Crystal & Space group & Method & Directionally averaged hole effective mass (harmonic mean) [m0] \\
\hline
AlCd2NaS4 & No. 121 & AK13 & 1.137 \\
Au2AgTeSe3Cl & No. 8 & DFT (PBEsol) & 0.556 \\